DFT results

monoclinic Zr₃TaSe₇Te (space group Cm, monoclinic), isolated sheet, 1 layer thick by HSE06+D3(BJ) → N(E) within ~0.2 eV of EF 0.220 states/eV per atom
tetragonal CaMgGa₃ (space group I4̄m2, tetragonal), (100) face, 4.2 Å slab by AM05 → N(E) within ~0.2 eV of EF 0.363 states/eV per atom
tetragonal ScVFe₂ (space group P4/mmm, tetragonal), (110) face, 4.1 Å slab by r2SCAN (remark: doubtful) → N(E) within ~0.2 eV of EF 0.684 states/eV per atom, degree of spin polarisation around EF 9.40 %, largest atomic spin magnetic moment 2.421 Bohr magnetons
Ag₂Cu₃Al, slab model of the (001) surface, film thickness ~13 Å, plane indexed on the ordered lattice, Pt replacing the outermost Ag atoms by WC → N(E) within ~0.2 eV of EF 0.373 states/eV per atom